| formula | symmetry | system | method | remark | result |
|---|---|---|---|---|---|
| Fe₂GaSi | P4/mmm, #123 | - | MS-B86bl | - | E_form -0.29 eV atom⁻¹ |
| BaLa₃Te₄ | Cmmm, #65 | - | PBEsol | - | computed electronic band gap 0.00 eV |
| CdSb2 | I4122 | - | PBEsol | - | C33 64.22 GPa; C44 23.66 GPa; VRH Poisson's ratio 0.323 |
| IrMn₃Ag₂ | Pm, #6 | -3% biaxial strain in the (001) plane, other dimensions held | r2SCAN | - | electronic DOS in a window of about ±0.2 eV centered on the Fermi energy 0.516 states/eV per atom; spin polarisation of the electronic states near the Fermi level -25.24 %; highest spin magnetic moment among all atomic sites 4.118 μB; total energy per atom referenced to zero strain 24.90 meV/atom; mean biaxial stress (tension positive) -9.076 GPa |
| Li₃Ge | Fm3̄m, #225 | - | PBEsol | - | V/N 14.6 Å³ per atom |
| Zn₂AlNS₂ | Cmc2₁, #36 | - | PET-MAD-S 1.6 (machine-learned potential) | - | E_form -1.06 eV atom⁻¹ |
| Hf₂Co | I4/mcm, #140 | - | PET-OMat-S (machine-learned potential) | without LO-TO splitting | highest optical phonon frequency at Γ 205 1/cm |
| TaW6Al | P4/mmm | - | EAM (force field) | - | Hill shear modulus 111.1 GPa; Young's modulus (Voigt–Reuss–Hill average) 287.6 GPa; C11 388.8 GPa; C12 146.3 GPa; C13 166.9 GPa; C33 361.3 GPa |